- cubic SiC (3C, F-43m) with 6.25% of the carbon atoms replaced by thallium (3.0×10²¹ cm⁻³), neutral dopants on a regular lattice, r2SCAN cell of the dopant-free crystal, SOC off: HSE06 on r²SCAN geometries (remark: not checked against measurements; the valence band edge is ill-defined) computed band center of the lowest impurity band in the band gap, measured from the valence band maximum 1.38 eV, computed lower band edge of the lowest impurity band inside the band gap above the valence-band top 1.12 eV, computed upper edge of the lowest impurity band in the forbidden gap relative to the valence-band top 1.67 eV, occupation of the lowest impurity band in the band gap 100 %, Tl character of the lowest in-gap impurity band 29 %, fraction on the neighbours of Tl of the lowest impurity band in the gap 27 %